We ran r2SCAN+rVV10 on BaInAlSe4 [No. 125] and found that its smallest vertical gap to the next band up among states near the conduction band edge is 1.93 eV, its minimum directional electron effective mass is 0.20 m0, its heaviest principal electron mass is 0.41 m0, its magnitude of the exchange splitting of the conduction band edge is 0.00 eV, its vertical energy gap from the conduction band edge to the next band up is 2.13 eV and its minimum VB1–VB2 splitting over states near the VBM is 0.00 eV. We ran r2SCAN+rVV10 on CdBeSe2 [No. 115] and found that its smallest vertical gap to the next band up among states near the conduction band edge is 1.22 eV, its minimum directional electron effective mass is 0.17 m0, its heaviest principal electron mass is 0.21 m0, its magnitude of the exchange splitting of the conduction band edge is 0.00 eV, its vertical energy gap from the conduction band edge to the next band up is 1.30 eV and its minimum VB1–VB2 splitting over states near the VBM is 0.00 eV. When In2TeS5 [No. 1] is calculated with r2SCAN+rVV10, the smallest vertical gap to the next band up among states near the conduction band edge is 0.33 eV, the minimum directional electron effective mass is 0.54 m0, the heaviest principal electron mass is 7.18 m0, the magnitude of the exchange splitting of the conduction band edge is 0.00 eV, the vertical energy gap from the conduction band edge to the next band up is 0.64 eV and the minimum VB1–VB2 splitting over states near the VBM is 0.12 eV. When NaTlS3 [Cm] is calculated with r2SCAN+rVV10, the smallest vertical gap to the next band up among states near the conduction band edge is 1.86 eV, the minimum directional electron effective mass is 0.28 m0, the heaviest principal electron mass is 1.00 m0, the magnitude of the exchange splitting of the conduction band edge is 0.00 eV, the vertical energy gap from the conduction band edge to the next band up is 2.19 eV and the minimum VB1–VB2 splitting over states near the VBM is 0.89 eV.